a-HfZrOxNy (Hf:Zr = 53:47, O:N = 87:13) was studied in r2SCAN+rVV10 (remark: a learned potential made the glass; this method failed its lab check; its conductivities tend to be low), where its Allen–Feldman thermal conductivity κ_AF at 300 K equals 0.900 W/mK and its thermal diffusivity a (T = 300 K) equals 0.357 mm²/s.
a-Ge14Sb33Se53 was studied in r2SCAN+rVV10 (remark: a learned potential made the glass; this method failed its lab check; its conductivities tend to be low), where its Allen–Feldman thermal conductivity κ_AF at 300 K equals 0.159 W/mK and its thermal diffusivity a (T = 300 K) equals 0.121 mm²/s.
a-S76Si24 was studied in r2SCAN+rVV10 (remark: a learned potential made the glass; this method failed its lab check; its conductivities tend to be low), where its Allen–Feldman thermal conductivity κ_AF at 300 K equals 0.200 W/mK and its thermal diffusivity a (T = 300 K) equals 0.161 mm²/s.
Within r2SCAN+rVV10, a-Ti0.85Ba0.1Zr0.05O1.9 (remark: a learned potential made the glass; this method failed its lab check; its conductivities tend to be low) is found to have an Allen–Feldman thermal conductivity κ_AF at 300 K of 1.05 W/mK and a thermal diffusivity a (T = 300 K) of 0.413 mm²/s.
a-Zn0.6Al0.4O1.2 was studied in r2SCAN+rVV10 (remark: a learned potential made the glass; this method failed its lab check; its conductivities tend to be low), where its Allen–Feldman thermal conductivity κ_AF at 300 K equals 0.837 W/mK and its thermal diffusivity a (T = 300 K) equals 0.324 mm²/s.
Within r2SCAN+rVV10, amorphous Hf50W27La23 oxide (remark: a learned potential made the glass; this method failed its lab check; its conductivities tend to be low) is found to have an Allen–Feldman thermal conductivity κ_AF at 300 K of 0.658 W/mK and a thermal diffusivity a (T = 300 K) of 0.292 mm²/s.
Within r2SCAN+rVV10, a-La0.44Ta0.25Si0.21Hf0.1O1.905 (remark: a learned potential made the glass; this method failed its lab check; its conductivities tend to be low) is found to have an Allen–Feldman thermal conductivity κ_AF at 300 K of 0.618 W/mK and a thermal diffusivity a (T = 300 K) of 0.292 mm²/s.
Within r2SCAN+rVV10, a-Ga0.51Ge0.29W0.2O1.945 (remark: a learned potential made the glass; the cells have voids; this method failed its lab check; its conductivities tend to be low) is found to have an Allen–Feldman thermal conductivity κ_AF at 300 K of 0.567 W/mK and a thermal diffusivity a (T = 300 K) of 0.274 mm²/s.
Within r2SCAN+rVV10, a-Si0.51Ca0.49O1.51 (remark: a learned potential made the glass; this method failed its lab check; its conductivities tend to be low) is found to have an Allen–Feldman thermal conductivity κ_AF at 300 K of 0.820 W/mK and a thermal diffusivity a (T = 300 K) of 0.396 mm²/s.
Within r2SCAN+rVV10, a-HfLaSiOxNy (Hf:La:Si = 74:17:9, O:N = 70:30) (remark: a learned potential made the glass; this method failed its lab check; its conductivities tend to be low) is found to have an Allen–Feldman thermal conductivity κ_AF at 300 K of 0.741 W/mK and a thermal diffusivity a (T = 300 K) of 0.319 mm²/s.
Within r2SCAN+rVV10, amorphous Ge14Te78Se8 (remark: a learned potential made the glass; this method failed its lab check; its conductivities tend to be low) is found to have an Allen–Feldman thermal conductivity κ_AF at 300 K of 0.128 W/mK and a thermal diffusivity a (T = 300 K) of 0.114 mm²/s.
a-Ga0.46Sn0.44Zn0.1O1.67 was studied in r2SCAN+rVV10 (remark: a learned potential made the glass; this method failed its lab check; its conductivities tend to be low), where its Allen–Feldman thermal conductivity κ_AF at 300 K equals 0.874 W/mK and its thermal diffusivity a (T = 300 K) equals 0.338 mm²/s.